According to r2SCAN+rVV10, the etch step (*O)2SiF2 + HBr(g) → (*O)SiBrF2 + *OH (HBr breaking the Si-O back bond) on α-quartz SiO2(0001) with a geminal silanol density of 9.7 nm⁻² (simulation box with 1.44 nm² in-plane area) (remark: charges from the smooth valence density) has a Bader charge of the reacting O atom at the transition state of -1.52 e, a Bader charge of the reacting Si atom at the transition state of 3.16 e, a Bader charge of the reacting Br atom at the transition state of -0.65 e and a Bader charge of the reacting H atom at the transition state of 0.67 e.